Simulation summary

[LAK] NaMgSb in P4/nmm, +2% uniaxial strain along [110]: electron effective mass m* = 0.40 m_e
[DFT (PBEsol)] MgCa5Te5S in Cm, No. 8, -0.75% biaxial strain in the (100) plane (remark: doubtful): electron effective mass m* = 0.36 m_e
[DFT (PBEsol)] MgRbCsI4 in Cmmm, No. 65: electron effective mass m* = 0.43 m_e
[DFT (PBEsol)] Na2AuAsS4 in Pmn2_1, No. 31, on the lattice of AgNa2AsS4: electron effective mass m* = 0.86 m_e